First-principles data

At the PBEsol on HSE06 geometries level, the Hᵢ-C_{Al} complex in α-Al₂O₃ (charge -1, spin 1/2, about C1 symmetry, nucleus: Al with 6 O at 1.77 to 2.04 Å, 2.79 Å from the atom with the most spin) (remark: this charge is never the stable one) shows a quadrupole coupling constant CQ(²⁷Al) of -5.53 MHz and a local spin population from Voronoi analysis of 0.011 electrons.
According to r2SCAN on HSE06 geometries, interstitial N in wurtzite AlN [P63mc] (charge -2, spin 1/2, about Cs symmetry, nucleus: Al with 4 N at 1.75 to 1.92 Å, 1.75 Å from the atom with the most spin) (remark: this charge is never the stable one) has a quadrupole coupling constant CQ(²⁷Al) of -9.82 MHz and a local spin population from Voronoi analysis of 0.001 electrons.